First-principles data

vdW-DF3-opt1 run on AuCd-type PtMo finished: calculated band gap = 0.00 eV
HSE12s run on InCuGeS₄ (I-4), with the lattice vectors of CuInSiS₄ finished: calculated band gap = 2.72 eV
HISS run on AlCoZnZr (F-43m) finished: calculated band gap = 0.32 eV
HSEsol run on InGaAs2 (Pmc21) finished: calculated band gap = 0.61 eV; vs observed: Ga0.5In0.5As (alloy, F-43m): band gap = 0.75 eV
HSE06 run on PdAuYLa (F-43m) finished: calculated band gap = 0.00 eV
HSE06 run on HfSiP2 (Pm) finished: calculated band gap = 0.00 eV
HSE03 run on InTl₂Mo₃Hf₆ (Cmmm) finished: calculated band gap = 0.00 eV
r2SCAN run on Al₂ZnTe₄ (P-42m) finished: calculated band gap = 2.00 eV
HSE06 run on AlZr3 (Pmm2) finished: calculated band gap = 0.00 eV; vs observed: AlZr3 (Pm-3m): band gap = 0 eV (a metal, no gap)
LDA run on Pd₂TlRbCs₂S₄ (Cm) finished: calculated band gap = 1.02 eV
HSE06 run on ordered BeSe₀.₄Te₀.₆ (I-4m2), at 3 gigapascals finished: calculated band gap = 2.52 eV
LDA run on KCsS (P4₂/mmc), with the lattice vectors of CsRbS finished: calculated band gap = 1.52 eV
TM run on fct PtCo, [001] axis strained uniaxially by -2% finished: calculated band gap = 0.00 eV; vs observed: unstrained PtCo (phase not stated): band gap = 0 eV (metallic, no gap)
HSE06 run on Rb2NbSeBr5 (I4mm) finished: calculated band gap = 2.14 eV
LDA run on SnCdTe2 (P3m1), +3% biaxial strain in the (0001) plane (remark: doubtful: the k-points may have missed a band edge, or a crossing of bands) finished: calculated band gap = 0.23 eV
r2SCAN+SOC run on AgLi₂As (P6₃/mmc) finished: calculated band gap = 0.00 eV
HSE06 run on SnAuLa (P6₃mc), ε_biax = +2% in the (0001) plane finished: calculated band gap = 0.00 eV
HSE06 run on Ga₂AgAu₂Sc (P-3m1) finished: calculated band gap = 0.00 eV
PBE0 run on Cs2KAlF6 (Fm-3m), on the lattice of Cs2KSbF6 finished: calculated band gap = 8.31 eV
RS-DDH run on HfSnSi₂O₈ (Cmm2) finished: calculated band gap = 5.40 eV
HISS run on CdPdRhSc (F-43m) finished: calculated band gap = 0.00 eV
HSE06 run on Zn₅Au (P-62m), ε_biax = -1% in the (0001) plane finished: calculated band gap = 0.00 eV
M06 run on wurtzite CdS (P6₃mc), ε_biax = +1.5% in the (0001) plane finished: calculated band gap = 2.60 eV; vs observed: unstrained CdS (P63mc): band gap = 2.4 eV (295 K)
DD-r2SCANH run on ReO3-type ZrCaF₆ finished: calculated band gap = 13.70 eV